Computed values

Crystal  Space group  System  Functional  Remark  Result
freestanding (01-12)-oriented α-Ga2O3 (corundum structure, R-3c) film 8 cation layers thick  -  indices in the a, b, c = 5.0, 5.0, 13.4 Å setting, adsorbate-free  r2SCAN+rVV10  not checked against measurements  effective coordination number in cation layer 1 from the surface, averaged over both faces 4.7; effective coordination number in cation layer 2 from the surface, averaged over both faces 5.7; effective coordination number in cation layer 3 from the surface, averaged over both faces 5.7; effective coordination number in cation layer 4 from the surface, averaged over both faces 5.7
amorphous In-Ga-Zn oxide (In:Ga:Zn = 10:1:1)  -  Zn atom (neighbours O at 1.91, 1.93, 1.98 and 2.03 Å; nearest metal In at 3.05 Å; 2.22 Å from the defect) at interstitial H (charge +1; as a hydroxyl; nearest metals Zn at 2.2 Å, In at 2.6 Å, In at 2.7 Å, In at 2.8 Å and In at 2.9 Å)  HSE06 on r2SCAN geometries  such values missed their lab check; a learned potential made the glass; the sign means little, as η is near 1  nuclear quadrupole coupling constant C_Q of ⁶⁷Zn -26.1 MHz; η (EFG) 0.91
the reaction HBr* → Br* + H* on Si-terminated NbSi2(10-12)  -  -  optB88-vdW//rev-vdW-DF2  the same calculation in rev-vdW-DF2 missed its lab check; the saddle is mainly another motion than the bond's breaking  activation energy from the adsorbed reactant 0.11 eV; transition-state energy referenced to the vapor-phase reactant -0.18 eV
wurtzite GaN  P63mc  interstitial F  DD-RSH-CAM  -  nearest-neighbor F-N distance (charge state +1) 1.46 Å; nearest-neighbor F-Ga distance (charge state 0) 1.87 Å; nearest-neighbor F-Ga distance (charge state -1) 1.97 Å